Calculated properties

Task: estimate the r²SCAN+rVV10 result for the reaction Si-N + NH3 → Si-NH2 + H-N of one molecule with one Si-N bond in amorphous hydrogenated silicon carbonitride (a-SiCN:H) containing 39 at.% hydrogen (Si36N22C28H54 model) (at one 1.77 Å bond picked for a low transition state, with the attacked Si bonded to 2 N and 2 C, and the leaving N to 1 H and 2 Si at angles of 116° and 118° to the bond, in the product) (remark: the glass is a bond-switching model).
Answer: separation between the Si under attack and the departing N 2.28 Å, r(Si_attacked–N_molecule) 1.74 Å, distance of the transferred hydrogen atom from the molecule's nitrogen atom 2.51 Å and d(N_leaving–H_transferred) 1.02 Å

Task: estimate the r²SCAN+rVV10 result for the reaction Si-N + HF → Si-F + H-N of one molecule with one Si-N bond in amorphous hydrogenated silicon carbonitride (a-SiCN:H) containing 21 at.% hydrogen (Si46N32C26H28 model) (at one 1.79 Å bond picked for a low product, with the attacked Si bonded to 1 H and 3 N, and the leaving N to 3 Si at angles of 89° and 120° to the bond, with the molecule beside it, before it reacts) (remark: the glass is a bond-switching model).
Answer: separation between the Si under attack and the departing N 1.79 Å, r(Si_attacked–F_molecule) 3.63 Å, distance of the transferred hydrogen atom from the molecule's fluorine atom 0.97 Å and d(N_leaving–H_transferred) 4.13 Å

Q: What does r²SCAN+rVV10 give for the reaction Si-N + H2O → Si-OH + H-N of one molecule with one Si-N bond in amorphous SiN:H containing 20 at.% hydrogen (modeled as Si44N62H26) (at one 1.8 Å bond picked as typical, with the attacked Si bonded to 4 N, and the leaving N to 3 Si at angles of 113° and 140° to the bond, with the molecule beside it, before it reacts) (remark: the glass is a bond-switching model)?
A: The separation between the Si under attack and the departing N is 1.80 Å, the r(Si_attacked–O_molecule) is 4.00 Å, the distance of the transferred hydrogen atom from the molecule's oxygen atom is 0.98 Å and the d(N_leaving–H_transferred) is 5.50 Å.

Task: estimate the r²SCAN+rVV10 result for the reaction Si-N + NH3 → Si-NH2 + H-N of one molecule with one Si-N bond in a-Si4O5N2 (at one 1.76 Å bond picked as typical, with the attacked Si bonded to 3 O and 1 N, and the leaving N to 3 Si at angles of 111° and 119° to the bond, in the product) (remark: a learned potential made the glass).
Answer: separation between the Si under attack and the departing N 3.59 Å, r(Si_attacked–N_molecule) 1.70 Å, distance of the transferred hydrogen atom from the molecule's nitrogen atom 2.90 Å and d(N_leaving–H_transferred) 1.02 Å

Q: What does r²SCAN+rVV10 give for the reaction Si-N + H2 → Si-H + H-N of one molecule with one Si-N bond in amorphous SiBCN with 8% H (modelled as Si28B24N54C8H10) (at one 1.82 Å bond picked for a low transition state, with the attacked Si bonded to 4 N, and the leaving N to 1 B and 2 Si at angles of 78° and 136° to the bond, in the product) (remark: the glass is a bond-switching model; other bonds change too; the molecule splits at another bond first)?
A: The separation between the Si under attack and the departing N is 2.80 Å, the Si···H separation of the attacked centre and the guest molecule's attacking atom is 1.48 Å, the r(attacking H···transferred H) is 1.27 Å and the d(N_leaving–H_transferred) is 1.06 Å.

Task: estimate the r²SCAN+rVV10 result for the reaction Si-N + HF → Si-F + H-N of one molecule with one Si-N bond in a-Si2N2O (at one 1.75 Å bond picked as typical, with the attacked Si bonded to 1 O and 3 N, and the leaving N to 3 Si at angles of 87° and 134° to the bond, with the molecule beside it, before it reacts) (remark: a learned potential made the glass).
Answer: separation between the Si under attack and the departing N 1.75 Å, r(Si_attacked–F_molecule) 4.37 Å, distance of the transferred hydrogen atom from the molecule's fluorine atom 0.96 Å and d(N_leaving–H_transferred) 5.55 Å

Q: What does r²SCAN+rVV10 give for the reaction Si-N + H2 → Si-H + H-N of one molecule with one Si-N bond in amorphous hydrogenated silicon-rich nitride (SiN:H) with 13 atomic percent hydrogen (simulation cell Si52N56H16) (at one 1.75 Å bond picked as typical, with the attacked Si bonded to 4 N, and the leaving N to 3 Si at angles of 125° and 127° to the bond, with the molecule beside it, before it reacts) (remark: the glass is a bond-switching model)?
A: The separation between the Si under attack and the departing N is 1.75 Å, the Si···H separation of the attacked centre and the guest molecule's attacking atom is 4.15 Å, the r(attacking H···transferred H) is 0.75 Å and the d(N_leaving–H_transferred) is 3.26 Å.

Q: What does r²SCAN+rVV10 give for the reaction Si-N + HF → Si-F + H-N of one molecule with one Si-N bond in a-Hf2Si2O5N2 (at one 1.78 Å bond picked for a low transition state and for a low product, with the attacked Si bonded to 3 O and 1 N, and the leaving N to 3 Si at angles of 116° and 120° to the bond, in the product) (remark: a learned potential made the glass; the molecule splits at another bond first)?
A: The separation between the Si under attack and the departing N is 3.35 Å, the r(Si_attacked–F_molecule) is 1.59 Å, the distance of the transferred hydrogen atom from the molecule's fluorine atom is 2.20 Å and the d(N_leaving–H_transferred) is 1.02 Å.

Task: estimate the r²SCAN+rVV10 result for the reaction Si-N + H2 → Si-H + H-N of one molecule with one Si-N bond in a-Si3N4 (at one 1.79 Å bond picked for a low transition state, with the attacked Si bonded to 4 N, and the leaving N to 3 Si at angles of 108° and 123° to the bond, with the molecule beside it, before it reacts) (remark: a learned potential made the glass).
Answer: separation between the Si under attack and the departing N 1.79 Å, Si···H separation of the attacked centre and the guest molecule's attacking atom 2.89 Å, r(attacking H···transferred H) 0.75 Å and d(N_leaving–H_transferred) 2.93 Å

Task: estimate the r²SCAN+rVV10 result for the reaction Si-N + HCl → Si-Cl + H-N of one molecule with one Si-N bond in a-SiOCN containing 11 at.% H (Si40O40N18C10H14 cell) (at one 1.81 Å bond picked as typical, with the attacked Si bonded to 2 O and 2 N, and the leaving N to 3 Si at angles of 106° and 127° to the bond, with the molecule beside it, before it reacts) (remark: the glass is a bond-switching model).
Answer: separation between the Si under attack and the departing N 1.80 Å, r(Si_attacked–Cl_molecule) 4.69 Å, distance of the transferred hydrogen atom from the molecule's chlorine atom 1.30 Å and d(N_leaving–H_transferred) 3.73 Å